Calculations on orthorhombic ordered GaSb₁.₅P₁.₅As (Imm2) (constrained to the Ga₂Al₃P₃As₂ lattice) with PBE yield a mean nearest-neighbour (NN) spacing of 2.441 Å and an average distance from the Sb site to its 4 nearest neighbors of 2.683 Å. Calculations on a sheet of LuLaTe6 (-1.5% biaxial strain in its plane) with PBE yield a mean nearest-neighbour (NN) spacing of 3.113 Å, a distance between the outermost atomic planes of 9.432 Å, a shortest Te–neighbor distance in the first coordination shell of 3.037 Å and a d_max from Te to its first coordination shell of 3.413 Å. With r2SCAN, we obtain for TaNb3V2N6 (P3m1) (+1.5% biaxial strain in the (0001) plane, other dimensions held) a mean nearest-neighbour (NN) spacing of 2.188 Å, a shortest Ta–neighbor distance in the first coordination shell of 2.222 Å and a d_max from Ta to its first coordination shell of 2.224 Å. Calculations on a 2D form of AgBiCl₄ with PBEsol yield a mean nearest-neighbour (NN) spacing of 2.689 Å, a distance between the outermost atomic planes of 3.219 Å, a unit cell dimension a of 3.970 Å, a unit cell dimension b of 7.038 Å and an average distance from the Ag site to its 6 nearest neighbors of 2.768 Å. With PBE, we obtain for cubic HfO₂ (remark: doubtful) a mean nearest-neighbour (NN) spacing of 2.206 Å, a unit cell dimension a of 5.096 Å and an average distance from the Hf site to its 8 nearest neighbors of 2.206 Å. Measurements on HfO2 (Fm-3m) find a = 5.1 Å (CaF2 type (C1)). With r2SCAN, we obtain for monoclinic HfO₄Sn (P2/c) (constrained to the HfTiO₄ lattice) a mean nearest-neighbour (NN) spacing of 1.987 Å and an average distance from the Sn site to its 6 nearest neighbors of 2.034 Å. With PBEsol, we obtain for a 2D form of NbSe₂ (constrained to the MoSe₂ lattice) a mean nearest-neighbour (NN) spacing of 2.562 Å, a distance between the outermost atomic planes of 3.466 Å and an average distance from the Nb site to its 6 nearest neighbors of 2.562 Å. Calculations on monoclinic ordered Ge₁.₅Si₁.₅N₄ (Pm) (ε = +1.5% along [100], all other strain components zero) with PBEsol yield a mean nearest-neighbour (NN) spacing of 1.778 Å, a shortest N–neighbor distance in the first coordination shell of 1.743 Å and a d_max from N to its first coordination shell of 1.861 Å.